Computed values

We ran rev-vdW-DF2//r²SCAN+rVV10 on N₂ on hydroxylated wz-ZnO(10-10) (3.0 terminal OH, 3.0 bridging OH, 3.0 H₂O per nm²) (adsorbed as the whole molecule, 0.75 per square nanometre) (remark: not checked against measurements) and found that its E_ads (negative for stable adsorption) is -0.13 eV. We ran HSE06-D3//r²SCAN+rVV10 on iPrOH adsorbed on bare MgO(100) (coverage 0.71 per nm², intact) and found that its E_ads (negative for stable adsorption) is -0.90 eV. When Hf(OEt)4 adsorbed on hydroxylated monoclinic ZrO2(-111), with 4.5 bridging OH per nm² (adsorbed as the whole molecule, 0.56 per square nanometre) is calculated with r²SCAN+rVV10 (remark: not checked against measurements; counts from the monomer, though the vapour can be largely dimers; a bond of the surface opens), the E_ads (negative for stable adsorption) is -4.26 eV. When SiBr₂Cl₂ on Si-terminated NbSi₂(10-12) is calculated with optB88-vdW//rev-vdW-DF2 (remark: the same calculation in rev-vdW-DF2 missed its lab check), the adsorption energy (negative values indicate binding) is -0.59 eV and the ΔE_form (ref. HCl(g), SiH₄(g), HBr(g), H₂(g)) is -3.75 eV. When the SiH₃N(C(CH₃)(NCH(CH₃)₂))(CH(CH₃)₂) surface species on (111)-oriented, Ni/Si-terminated NiSi is calculated with optB88-vdW//rev-vdW-DF2 (remark: the same calculation in rev-vdW-DF2 missed its lab check), the adsorption energy (negative values indicate binding) is -1.49 eV and the ΔE_form (ref. CH₄(g), NH₃(g), SiH₄(g), H₂(g)) is 4.88 eV. When Zn(C₂H₅)₂ adsorbed on Mo(110) already carrying 3.6 C₂H₅ adsorbates per square nanometre (1.12 nm² of surface per periodic cell) is calculated with rev-vdW-DF2 (remark: this method missed its lab check on clean surfaces; the layer rearranges into a higher form than its reference, and a lower one may exist; an adsorbed state may be short-lived), the adsorption energy (negative values indicate binding) is -1.20 eV. When C₂H₆/Ru(0001) is calculated with optB88-vdW//rev-vdW-DF2 (remark: the same calculation in rev-vdW-DF2 missed its lab check), the adsorption energy (negative values indicate binding) is -0.32 eV and the formation energy referenced to gas-phase CH₄ and H₂ is 0.40 eV. We ran RPBE-D3//r²SCAN+rVV10 on trisilylamine adsorbed on bare α-Al2O3(0001) (adsorbed as the whole molecule, 0.73 per square nanometre) (remark: not checked against measurements; at best metastable, as a reacted form is lower in r2SCAN+rVV10) and found that its E_ads (negative for stable adsorption) is -1.89 eV. We ran optB88-vdW//rev-vdW-DF2 on H₂O/Co(0001) (remark: the same calculation in rev-vdW-DF2 missed its lab check) and found that its adsorption energy (negative values indicate binding) is -0.45 eV. When adsorbed SiH₃CH₂CHCH₂ on the Si-terminated (011) facet of PtSi (axes chosen so that b < a < c) is calculated with optB88-vdW//rev-vdW-DF2 (remark: the same calculation in rev-vdW-DF2 missed its lab check), the adsorption energy (negative values indicate binding) is -1.72 eV and the formation energy w.r.t. CH₄(g) + SiH₄(g) + H₂(g) is 1.28 eV. When acetylacetone (enol) adsorbed on bare bixbyite In2O3(111) (coverage 0.56 per nm², intact) is calculated with rev-vdW-DF2//r²SCAN+rVV10 (remark: at best metastable, as a reacted form is lower in r2SCAN+rVV10), the E_ads (negative for stable adsorption) is -1.30 eV. When RuCp2 adsorbed on Si(100)-(2×1), with one OH and one H on each dimer, and every OH on the same side of the row (adsorbed as the whole molecule, 0.85 per square nanometre) is calculated with ωB97M-V//r²SCAN+rVV10 (remark: not checked against measurements), the E_ads (negative for stable adsorption) is -0.89 eV. We ran rev-vdW-DF2 on F adatom on Ir(111) precovered with 3.9 CO per nm² (1.03 nm² of surface per periodic cell) (remark: this method missed its lab check on clean surfaces) and found that its adsorption energy (negative values indicate binding) is -3.65 eV and its adsorption energy penalty vs. the clean surface (positive = weaker binding) is -0.01 eV. We ran optB88-vdW//rev-vdW-DF2 on PF3 adsorbed on Si-terminated MnP-type RhSi(011) (axes b < a < c) (remark: the same calculation in rev-vdW-DF2 missed its lab check) and found that its adsorption energy (negative values indicate binding) is -1.17 eV and its formation energy w.r.t. HF(g) + PH₃(g) + H₂(g) is -2.72 eV. When BCl₃ on amorphous SiO₂ with fluorine at 4.1 per nm² (adsorbed as the whole molecule, 0.69 per square nanometre) is calculated with r²SCAN+rVV10 (remark: not checked against measurements; one small patch, and a learned potential made the glass; the surface is metastable, as it has a lower form; at best metastable, as a reacted form is lower in r2SCAN+rVV10), the E_ads (negative for stable adsorption) is -0.49 eV. We ran ωB97M-V//r²SCAN+rVV10 on atomic F adsorbed on GaN(0001), with three Cl for every four top Ga atoms (0.95 adsorbates per nm²) (remark: not checked against measurements; the slab has an unscreened polarization field; at best metastable, as a reacted form is lower in r2SCAN+rVV10) and found that its E_ads (negative for stable adsorption) is -1.98 eV and its adsorption energy relative to ½ F₂ is -1.16 eV.